Simulation summary

When the substitutional-interstitial Ti-B pair (Ti on the Mo site) in molybdenum (space group Im-3m) (supercell of 108 sites, pair distance 4.81 Å, 1 shared host neighbour, B with 6 neighbouring Mo) is calculated with RPBE on rescaled r2SCAN geometries (remark: not checked against measurements; the interaction reaches far, so further shells and periodic images may matter), the binding energy (positive if they attract) is 0.078 eV.
When the substitutional Ta-P pair (both on Cu sites) in copper (space group Fm-3m) (108-site supercell, pair separation 2.52 Å, lattice-site separation 2.53 Å, 4 common host neighbors) is calculated with RPBE on rescaled r2SCAN geometries (remark: the same calculation in r2SCAN missed its lab check on indium's pairs in Cu and Ag), the binding energy (positive if they attract) is 0.356 eV.
We ran RPBE on rescaled r2SCAN geometries on the C-O interstitial pair in ruthenium (space group P63/mmc) (96-site supercell, C–O distance 2.46 Å, 2 shared host neighbors, C coordinated by 6 Ru and O by 4 Ru) (remark: not checked against measurements; may not be converged with the cell's size) and found that its binding energy (positive if they attract) is -0.261 eV.